Computed values

Within r2SCAN+rVV10//rev-vdW-DF2, the reaction AlCpCl* → AlCl* + (Cp)* on Al-terminated Ni2Al3(10-11) (remark: the same calculation in rev-vdW-DF2 missed its lab check; the saddle has no imaginary mode on a rigid slab) is found to have an activation barrier from the adsorbed reactant of 0.53 eV.

the reaction of Mo(CH3O)F5 with CH3OH to form Mo(CH3O)2F4 and HF in the gas phase was studied in ωB97M-V//ωB97X-D3(BJ) (remark: this method missed its lab check on transition metals' reaction enthalpies), where its reaction enthalpy at 298 K equals -22.3 kJ/mol, its Gibbs energy of reaction at 100 °C and 1 bar equals -7.5 kJ/mol, its Gibbs energy of reaction at 200 °C and 1 bar equals -3.8 kJ/mol, its Gibbs energy of reaction at 300 °C and 1 bar equals -0.3 kJ/mol and its Gibbs energy of reaction at 400 °C and 1 bar equals 3.1 kJ/mol.

CH3OH(a) → CH3O(a) + H(a) on the Mo(110) surface with a preadsorbed iodine density of 6.2 atoms/nm² (supercell area of 1.12 nm²) was studied in harmonic transition-state theory on RPBE//rev-vdW-DF2 (remark: the reactant is unbound in this method, so this means little), where its log10 of the forward rate constant in s⁻¹ (200 °C) equals 9.9, its log10 of the forward rate constant in s⁻¹ (300 °C) equals 10.5 and its log10 of the forward rate constant in s⁻¹ (400 °C) equals 10.9.

The reaction Si-N + HCl → Si-Cl + H-N of one molecule with one Si-N bond in amorphous phase of Hf2Si2O5N2 (at one 1.78 Å bond picked for a low product and as typical, with the attacked Si bonded to 3 O and 1 N, and the leaving N to 3 Si at angles of 116° and 120° to the bond) was studied in PBE0-D3(BJ) on r2SCAN+rVV10 geometries (remark: the same calculation in r2SCAN+rVV10 missed its lab check on reaction energies; a learned potential made the glass; the search is unsure in glasses with a metal; the molecule falls apart with no barrier), where its reaction energy (from the free gas and the empty glass, negative if favourable) equals -1.29 eV.

the reactant complex of the gas-phase abstraction Al(N(CH3)2)3 + NH2 → Al(CH3NCH2)(N(CH3)2)2 + NH3 (spin doublet) was studied in PW6B95-D3(BJ)//ωB97X-D3(BJ) (remark: not checked against measurements), where its enthalpy at 298 K relative to the separated reactants equals -190.2 kJ/mol.

missing oxygen atom in amorphous In-Ga-Zn oxide with In, Ga and Zn in the atomic ratio 1:2:1 (structure 3, 171 atoms per cell) was studied in DD-PBE0 + transition-state theory with r2SCAN prefactors (remark: a learned potential made the glass; not checked against measurements; corrected for the glass's own relaxation), where its log10 of the defect's diffusivity in cm²/s (charge +2, at 100 °C) equals -22.5.

Within r²SCAN, a •N≡Ga2Al dangling bond with an added F, near the interface of Si3N4 on polar-face Al0.25Ga0.75N (1.0 Å from the Si3N4/N-face Al0.25Ga0.75N(000-1) interface (interface 2), on the Al0.25Ga0.75N side) (remark: one site in one model; the defect moves or rebonds away from this site; the site was built around H, so may be tight; a lower structure may be missing; the passivant doesn't stay bonded at the defect; its depth differs with its charge; not checked against measurements) is found to have a binding energy (positive if bound) relative to a free F atom (charge -1 before and after) of 3.53 eV, a binding energy (positive if bound) relative to a free F atom (Fermi level at mid-gap of Al0.25Ga0.75N) of 3.72 eV and a binding energy (positive if bound) relative to a free F atom (Fermi level at the CBM of Al0.25Ga0.75N) of 5.17 eV.

An In atom (neighbours O at 2.11, 2.14, 2.15, 2.25 and 2.31 Å; H at 1.87 Å; nearest metal In at 2.95 Å; 1.87 Å from the defect) at interstitial H (charge -1; as H on metal; nearest metals In at 1.9 Å, In at 2.2 Å, Ga at 2.9 Å, Zn at 2.9 Å and In at 3.1 Å) in amorphous phase of In-Ga-Zn-O with 10:1:1 cation stoichiometry was studied in r²SCAN (remark: such values missed their lab check, which had only other elements; a learned potential made the glass; usually not the lowest form at this charge; the sign means little, as η is near 1), where its quadrupole coupling C_Q of ¹¹⁵In equals 222 MHz and its field-gradient asymmetry η equals 0.98.